Computed values

1. Zn4SnTe5 (space group Imm2, no. 44): r2SCAN mean atomic volume 31.3 Å^3/atom
2. Ti2Si2O7 (space group C2/m, no. 12): HSE06 (remark: doubtful: the run may have ended in a false, metastable or unconverged electronic or spin state) maximum atom-resolved spin moment 0.869 Bohr magnetons